With LAK on r2SCAN geometries, we obtain for an In atom (neighbours O at 2.06, 2.07, 2.28, 2.29 and 2.40 Å; nearest metal Ga at 3.21 Å; 1.85 Å from the defect) at an O vacancy (charge +2; the missing O was bonded to 1 In, 1 Ga and 1 Zn; nearest metals In at 1.9 Å, Zn at 2.0 Å, Ga at 2.5 Å, Ga at 3.1 Å and Ga at 3.3 Å) in a-InGaZnO4 (cooling rate 270 K/ps) (remark: such values missed their lab check, which had only other elements; a learned potential made the glass) an indium-115 quadrupolar coupling C_Q of -320 MHz and a quadrupolar asymmetry of 0.52.